First-principles data

Calculations on a (101)-oriented surface of calcium tantalum germanide (CaTaGe) (space group P4/nmm, No. 129) (10.8 Å film) with DFT-HSE06 yield a work function φ of 2.4 eV.
With r2SCAN+rVV10, we obtain for a (101)-oriented surface of Ti4Fe5Ga intermetallic (space group P4/mmm, No. 123) (8.6 Å film) (remark: doubtful) a work function φ of 3.9 eV.
With rev-vdW-DF2, we obtain for a film, in (100) orientation, of cobalt platinum silicide (Co2PtSi2) (about 13 Å thick (on the ordered crystal's own axes)) a work function φ of 5.1 eV.
With WC, we obtain for LaNiBN (100) (space group P4/nmm, No. 129) (7.4 Å film) a work function φ of 2.6 eV.
With r2SCAN+SOC, we obtain for LaRu2GeP (100) (space group I4mm, No. 107) (4.1 Å film) a work function φ of 4.1 eV.
Calculations on a (110)-oriented surface of NbPd intermetallic (space group P4/mmm, No. 123) (5.9 Å film) with BLYP yield a work function φ of 4.0 eV.
Calculations on a (010)-oriented surface of Ni3CuSn3 intermetallic (space group Cm, No. 8) (6.1 Å film) with r2SCAN+rVV10 yield a work function φ of 4.5 eV.
Calculations on a film, in (001) orientation, of barium nickel germanide (BaNiGe) (about 8 Å thick (on the ordered crystal's own axes), with Sn for the outermost Ge) with HISS yield a work function φ of 4.3 eV.
With DFT-PBEsol, we obtain for a (110)-oriented surface of Ni5Cu intermetallic (space group P4/mmm, No. 123) (6.9 Å film) a work function φ of 5.0 eV.
With DFT-r2SCAN, we obtain for a (110)-oriented surface of VMo intermetallic (space group Fd-3m, No. 227) (17.2 Å film) a work function φ of 4.7 eV.
Calculations on a (11-20)-oriented surface of titanium tantalum gallium carbide (Ti3TaGa2C2) (space group P3m1, No. 156) (6.1 Å film) with DFT-PBEsol yield a work function φ of 3.4 eV.
With DFT-r2SCAN, we obtain for the (110) surface of Ti4TaFe5 (space group P4/mmm) (8.3 Å film) (remark: doubtful) a work function φ of 4.6 eV.